{"formula": "AgAlSiO4", "sg": "R3c", "xc": "DFT-r2SCAN", "largest coupling of a longitudinal thickness vibration [%]": 2.5, "largest longitudinal piezoelectric strain coefficient [pC/N]": 4.4, "largest longitudinal piezoelectric stress coefficient [C/m²]": 0.34, "largest transverse coefficient e31,f of a clamped film [C/m²]": 0.24, "largest longitudinal piezoelectric voltage coefficient [mV m/N]": 104.4, "largest harvesting figure e31,f²/ε [GPa]": 1.6}
{"formula": "Ba3Lu4O9", "sg": "R3", "xc": "r²SCAN+rVV10", "largest coupling of a longitudinal thickness vibration [%]": 0.2, "largest longitudinal piezoelectric strain coefficient [pC/N]": 2.19, "largest longitudinal piezoelectric stress coefficient [C/m²]": 0.40, "largest transverse coefficient e31,f of a clamped film [C/m²]": 0.42, "largest longitudinal piezoelectric voltage coefficient [mV m/N]": 13.0, "largest harvesting figure e31,f²/ε [GPa]": 1.1}
{"formula": "CaLaFeMoO6", "sg": "Pc", "xc": "r²SCAN+U, with HSE06's ε∞", "largest coupling of a longitudinal thickness vibration [%]": 0.1, "largest longitudinal piezoelectric voltage coefficient [mV m/N]": 11.3, "largest harvesting figure e31,f²/ε [GPa]": 1.0, "largest coupling of a shear thickness vibration [%]": 0.4}
{"formula": "Zn2GeSe4", "sg": "I-4", "xc": "DFT-r2SCAN", "largest coupling of a longitudinal thickness vibration [%]": 0.112, "largest longitudinal piezoelectric strain coefficient [pC/N]": 1.4, "largest longitudinal piezoelectric stress coefficient [C/m²]": 0.10, "largest transverse coefficient e31,f of a clamped film [C/m²]": 0.09, "largest longitudinal piezoelectric voltage coefficient [mV m/N]": 15.5, "largest harvesting figure e31,f²/ε [GPa]": 0.1}
{"formula": "Na2MnGeO4", "sg": "Pc", "xc": "r²SCAN, with HSE06's ε∞", "largest coupling of a longitudinal thickness vibration [%]": 12.6, "largest longitudinal piezoelectric voltage coefficient [mV m/N]": 225.1, "largest harvesting figure e31,f²/ε [GPa]": 15.3, "largest coupling of a shear thickness vibration [%]": 22.5}
{"formula": "Li2MnSnSe4", "sg": "I-4", "xc": "r²SCAN, with HSE06's ε∞", "largest coupling of a longitudinal thickness vibration [%]": 0.4, "largest longitudinal piezoelectric voltage coefficient [mV m/N]": 49.9, "largest harvesting figure e31,f²/ε [GPa]": 0.2, "largest coupling of a shear thickness vibration [%]": 1.0}
{"formula": "Li2ZnS2", "sg": "P3m1", "xc": "r²SCAN+rVV10", "largest coupling of a longitudinal thickness vibration [%]": 14.7, "largest longitudinal piezoelectric stress coefficient [C/m²]": 0.93, "hydrostatic piezoelectric coefficient [pC/N]": 8.8, "least principal strain coefficient in a field along the polar axis [pC/N]": 0.1}
{"formula": "Na2HgGeO4", "sg": "I-4", "xc": "DFT-r2SCAN", "largest coupling of a longitudinal thickness vibration [%]": 8.4, "largest longitudinal piezoelectric strain coefficient [pC/N]": 16.6, "largest longitudinal piezoelectric stress coefficient [C/m²]": 0.89, "largest transverse coefficient e31,f of a clamped film [C/m²]": 0.94, "largest longitudinal piezoelectric voltage coefficient [mV m/N]": 163.4, "largest harvesting figure e31,f²/ε [GPa]": 10.2}
{"formula": "AlSb(BO3)2", "sg": "R-3", "xc": "a symmetry test for piezoelectricity", "largest coupling of a longitudinal thickness vibration [%]": 0.0, "largest longitudinal piezoelectric strain coefficient [pC/N]": 0.0, "size of the longitudinal piezoelectric coefficient d along c [pC/N]": 0.0, "largest longitudinal piezoelectric stress coefficient [C/m²]": 0.00, "largest transverse coefficient e31,f of a clamped film [C/m²]": 0.00, "largest longitudinal piezoelectric voltage coefficient [mV m/N]": 0.0}
{"formula": "Al3CrO6", "sg": "R3", "xc": "r²SCAN, with HSE06's ε∞", "largest coupling of a longitudinal thickness vibration [%]": 0.6, "largest longitudinal piezoelectric voltage coefficient [mV m/N]": 15.8, "largest harvesting figure e31,f²/ε [GPa]": 1.0, "largest coupling of a shear thickness vibration [%]": 0.9}
{"formula": "Ca2FeAlO5", "sg": "Ima2", "xc": "r²SCAN+U, with HSE06's ε∞", "largest coupling of a longitudinal thickness vibration [%]": 0.8, "largest longitudinal piezoelectric voltage coefficient [mV m/N]": 22.9, "largest harvesting figure e31,f²/ε [GPa]": 4.8, "largest coupling of a shear thickness vibration [%]": 2.6}
{"formula": "BaZnGeSe4", "sg": "Ama2", "xc": "DFT-r2SCAN", "largest coupling of a longitudinal thickness vibration [%]": 0.38, "largest longitudinal piezoelectric strain coefficient [pC/N]": 4.8, "largest longitudinal piezoelectric stress coefficient [C/m²]": 0.12, "largest transverse coefficient e31,f of a clamped film [C/m²]": 0.14, "largest longitudinal piezoelectric voltage coefficient [mV m/N]": 58.6, "largest harvesting figure e31,f²/ε [GPa]": 0.3}
{"formula": "Li11ZrSb5", "sg": "Cm", "xc": "DFT-r2SCAN", "largest coupling of a longitudinal thickness vibration [%]": 0.7, "largest longitudinal piezoelectric strain coefficient [pC/N]": 5.9, "largest longitudinal piezoelectric stress coefficient [C/m²]": 0.24, "largest transverse coefficient e31,f of a clamped film [C/m²]": 0.23, "largest longitudinal piezoelectric voltage coefficient [mV m/N]": 38.5, "largest harvesting figure e31,f²/ε [GPa]": 0.3}
{"formula": "Zn3MnS4", "sg": "I-42m", "xc": "r²SCAN+rVV10, with HSE06's ε∞", "largest coupling of a longitudinal thickness vibration [%]": 0.4, "largest longitudinal piezoelectric voltage coefficient [mV m/N]": 34.8, "largest harvesting figure e31,f²/ε [GPa]": 0.5, "largest coupling of a shear thickness vibration [%]": 1.1}
{"formula": "V3MoO6", "sg": "R3", "xc": "r²SCAN+U, with HSE06's ε∞", "largest coupling of a longitudinal thickness vibration [%]": 0.6, "largest longitudinal piezoelectric voltage coefficient [mV m/N]": 12.0, "largest harvesting figure e31,f²/ε [GPa]": 0.1, "largest coupling of a shear thickness vibration [%]": 0.5}
{"formula": "MgMnTe2", "sg": "I-42d", "xc": "r²SCAN, with PBEsol+U's ε∞", "largest coupling of a longitudinal thickness vibration [%]": 0.1, "largest longitudinal piezoelectric voltage coefficient [mV m/N]": 31.4, "largest harvesting figure e31,f²/ε [GPa]": 0.1, "largest coupling of a shear thickness vibration [%]": 0.4}
{"formula": "Ca3NbO6", "sg": "Cmc2_1", "xc": "r²SCAN, with HSE06's ε∞", "largest coupling of a longitudinal thickness vibration [%]": 0.2, "largest longitudinal piezoelectric voltage coefficient [mV m/N]": 26.1, "largest harvesting figure e31,f²/ε [GPa]": 0.7, "largest coupling of a shear thickness vibration [%]": 1.6}
{"formula": "In2TeO6 (indium tellurate)", "sg": "P321", "xc": "DFT-r2SCAN", "largest coupling of a longitudinal thickness vibration [%]": 0.1, "largest longitudinal piezoelectric strain coefficient [pC/N]": 1.1, "largest longitudinal piezoelectric stress coefficient [C/m²]": 0.16, "largest transverse coefficient e31,f of a clamped film [C/m²]": 0.30, "largest longitudinal piezoelectric voltage coefficient [mV m/N]": 11.0, "largest harvesting figure e31,f²/ε [GPa]": 0.9}
{"formula": "wurtzite MgSe", "sg": "P63mc", "xc": "r²SCAN+rVV10", "largest coupling of a longitudinal thickness vibration [%]": 4.6, "largest longitudinal piezoelectric strain coefficient [pC/N]": 11.1, "largest longitudinal piezoelectric stress coefficient [C/m²]": 0.48, "largest transverse coefficient e31,f of a clamped film [C/m²]": 0.43, "largest longitudinal piezoelectric voltage coefficient [mV m/N]": 160.0, "largest harvesting figure e31,f²/ε [GPa]": 2.9}
{"formula": "Er3GaS6", "sg": "Cmc2_1", "xc": "r²SCAN+rVV10", "largest coupling of a longitudinal thickness vibration [%]": 0.1, "largest longitudinal piezoelectric strain coefficient [pC/N]": 1.3, "largest longitudinal piezoelectric stress coefficient [C/m²]": 0.12, "largest transverse coefficient e31,f of a clamped film [C/m²]": 0.18, "largest longitudinal piezoelectric voltage coefficient [mV m/N]": 11.7, "largest harvesting figure e31,f²/ε [GPa]": 0.3}
{"formula": "Ca2CuFeO3Se", "sg": "P4/nmm", "xc": "a symmetry test for piezoelectricity", "largest coupling of a longitudinal thickness vibration [%]": 0.0, "largest longitudinal piezoelectric strain coefficient [pC/N]": 0.0, "size of the longitudinal piezoelectric coefficient d along c [pC/N]": 0.0, "largest longitudinal piezoelectric stress coefficient [C/m²]": 0.00, "largest transverse coefficient e31,f of a clamped film [C/m²]": 0.00, "largest longitudinal piezoelectric voltage coefficient [mV m/N]": 0.0}
{"formula": "ordered Mg0.5Cd0.5Se", "sg": "P-4m2", "xc": "r²SCAN+rVV10", "largest coupling of a longitudinal thickness vibration [%]": 1.2, "largest longitudinal piezoelectric strain coefficient [pC/N]": 5.8, "largest longitudinal piezoelectric stress coefficient [C/m²]": 0.27, "largest transverse coefficient e31,f of a clamped film [C/m²]": 0.26, "largest longitudinal piezoelectric voltage coefficient [mV m/N]": 79.8, "largest harvesting figure e31,f²/ε [GPa]": 1.0}
{"formula": "CuZn2InS4", "sg": "Pmn2_1", "xc": "DFT-r2SCAN", "largest coupling of a longitudinal thickness vibration [%]": 0.5, "largest longitudinal piezoelectric strain coefficient [pC/N]": 3.0, "largest longitudinal piezoelectric stress coefficient [C/m²]": 0.26, "largest transverse coefficient e31,f of a clamped film [C/m²]": 0.28, "largest longitudinal piezoelectric voltage coefficient [mV m/N]": 34.0, "largest harvesting figure e31,f²/ε [GPa]": 0.9}
{"formula": "defect chalcopyrite manganese gallium selenide", "xc": "r²SCAN, with HSE06's ε∞", "largest coupling of a longitudinal thickness vibration [%]": 0.1, "largest longitudinal piezoelectric voltage coefficient [mV m/N]": 15.7, "largest harvesting figure e31,f²/ε [GPa]": 0.1, "largest coupling of a shear thickness vibration [%]": 0.2}